Calculated properties

1. Sr5Rh2Bi (I4/mcm): DFT (r2SCAN) Re εr at 633 nm wavelength 4.3, ε2 at 633 nm 12
2. full-Heusler GaZrCo2 (Fm-3m, No. 225): DFT (r2SCAN) Re εr at 633 nm wavelength 11, ε2 at 633 nm 17
3. Co2NiSe4 (Fd-3m, No. 227): DFT (r2SCAN) Re εr at 633 nm wavelength 1.2, ε2 at 633 nm 21
4. AlRuZr (Cmcm, No. 63): DFT (r2SCAN) Re εr at 633 nm wavelength 6.8, ε2 at 633 nm 18
5. Rh3Ca2As (R-3m, No. 166): DFT (r2SCAN) Re εr at 633 nm wavelength -9.1, ε2 at 633 nm 21
6. In4PtPdBa2 (Amm2, No. 38): DFT (r2SCAN) Re εr at 633 nm wavelength -3.0, ε2 at 633 nm 14
7. InTi4S8 (R-3m): DFT (r2SCAN) Re εr at 633 nm wavelength 5.7, ε2 at 633 nm 11
8. Zn2Pd2La3Si4 (Immm, No. 71): DFT (r2SCAN) Re εr at 633 nm wavelength 8.1, ε2 at 633 nm 16
9. Sn2Pd3 (Ibam, No. 72): DFT (r2SCAN) Re εr at 633 nm wavelength -5.9, ε2 at 633 nm 16
10. δ-Al3Pd2: DFT (r2SCAN) Re εr at 633 nm wavelength -1.2, ε2 at 633 nm 18
11. GaV2N (R-3m, No. 166): DFT (r2SCAN) Re εr at 633 nm wavelength -2.2, ε2 at 633 nm 21
12. AgAu4Zn15 (P4/mmm): DFT (r2SCAN) Re εr at 633 nm wavelength -29, ε2 at 633 nm 16
13. CuIrSr3 (Pmmn, No. 59): DFT (r2SCAN) Re εr at 633 nm wavelength 0.82, ε2 at 633 nm 13
14. Ru2CaBaGe2 (P4mm, No. 99): DFT (r2SCAN) Re εr at 633 nm wavelength 6.1, ε2 at 633 nm 14
15. Cu5Rh3 (R-3m, No. 166): DFT (r2SCAN) Re εr at 633 nm wavelength -16, ε2 at 633 nm 22
16. ZnAl14Si (Amm2): DFT (r2SCAN) Re εr at 633 nm wavelength -61, ε2 at 633 nm 25
17. Rh3Sr2As4 (P4mm, No. 99): DFT (r2SCAN) Re εr at 633 nm wavelength -2.1, ε2 at 633 nm 15
18. W5Nb3 (Im-3m, No. 229): DFT (r2SCAN) Re εr at 633 nm wavelength -5.0, ε2 at 633 nm 22
19. antiperovskite SnCa3N: DFT (r2SCAN) Re εr at 633 nm wavelength 2.5, ε2 at 633 nm 1.3
20. Co5Mo (P-62m, No. 189): DFT (r2SCAN) Re εr at 633 nm wavelength 4.8, ε2 at 633 nm 37
21. AuPdCs2Br6 (I4/mmm, No. 139): r²SCAN+rVV10 Re εr at 633 nm wavelength -1.4, ε2 at 633 nm 3.1
22. CaRuGe3 (I4mm): DFT (r2SCAN) Re εr at 633 nm wavelength -6.6, ε2 at 633 nm 17
23. Zn3Ti4 (P6/mmm, No. 191): DFT (r2SCAN) Re εr at 633 nm wavelength -3.3, ε2 at 633 nm 22
24. Pt4ScCa2Ge3 (P-4m2, No. 115): DFT (r2SCAN) Re εr at 633 nm wavelength 1.2, ε2 at 633 nm 9.4